{"formula": "tetragonal Nb4N5", "sg": "I4/m, tetragonal", "case": "(001) slab", "xc": "r2SCAN meta-GGA", "ΔE_ads of undissociated NH3 at the r²SCAN level [eV]": -0.95}
{"formula": "tetragonal MgTiVO4", "sg": "P4122, tetragonal", "case": "(001) slab", "xc": "r2SCAN meta-GGA", "ΔE_ads of undissociated NH3 at the r²SCAN level [eV]": -1.26}
{"formula": "Y5GaS4", "sg": "I4/m", "case": "(310) surface", "xc": "r2SCAN meta-GGA", "ΔE_ads of undissociated NH3 at the r²SCAN level [eV]": -0.91}
{"formula": "monoclinic Al15VTe8S16", "sg": "Pc, monoclinic", "case": "(010) slab", "xc": "r2SCAN meta-GGA", "ΔE_ads of undissociated NH3 at the r²SCAN level [eV]": -1.64}
{"formula": "La2SeS2", "sg": "Pnma", "case": "(100) surface", "xc": "r2SCAN meta-GGA", "ΔE_ads of undissociated NH3 at the r²SCAN level [eV]": -0.97}
{"formula": "tetragonal ScGeO", "sg": "P4/nmm, tetragonal", "case": "(101) slab", "xc": "r2SCAN meta-GGA", "ΔE_ads of undissociated NH3 at the r²SCAN level [eV]": -0.96}
{"formula": "rhombohedral Sc2MgMn2Ni2Cu2Sb5", "sg": "R3m, rhombohedral", "case": "(0001) slab", "xc": "r2SCAN meta-GGA", "ΔE_ads of undissociated NH3 at the r²SCAN level [eV]": -0.92}
{"formula": "cubic Sm3Cu3Sb4", "sg": "I-43d, cubic", "case": "(110) slab", "xc": "r2SCAN meta-GGA", "ΔE_ads of undissociated NH3 at the r²SCAN level [eV]": -1.21}
{"formula": "orthorhombic LiEuAs", "sg": "Pnma, orthorhombic", "case": "(102) slab", "xc": "r2SCAN meta-GGA", "ΔE_ads of undissociated NH3 at the r²SCAN level [eV]": -0.83}
{"formula": "hexagonal YNi4Ge", "sg": "P6222, hexagonal", "case": "(10-10) slab", "xc": "r2SCAN meta-GGA", "ΔE_ads of undissociated NH3 at the r²SCAN level [eV]": -0.98}
{"formula": "hexagonal VAs", "sg": "P63/mmc, hexagonal", "case": "(10-10) slab", "xc": "r2SCAN meta-GGA", "ΔE_ads of undissociated NH3 at the r²SCAN level [eV]": -1.19}
{"formula": "orthorhombic TaB", "sg": "Cmcm, orthorhombic", "case": "(010) slab", "xc": "r2SCAN meta-GGA", "ΔE_ads of undissociated NH3 at the r²SCAN level [eV]": -1.35}
{"formula": "orthorhombic HfCu6Zn2Al2Si2", "sg": "Immm, orthorhombic", "case": "(101) slab", "xc": "r2SCAN meta-GGA", "ΔE_ads of undissociated NH3 at the r²SCAN level [eV]": -1.27}
{"formula": "Ba4As2Te", "sg": "I-42d", "case": "(100) surface", "xc": "r2SCAN meta-GGA", "ΔE_ads of undissociated NH3 at the r²SCAN level [eV]": -0.74}
{"formula": "orthorhombic W2Mn4Si5", "sg": "Ibam, orthorhombic", "case": "(100) slab", "xc": "r2SCAN meta-GGA", "ΔE_ads of undissociated NH3 at the r²SCAN level [eV]": -1.15}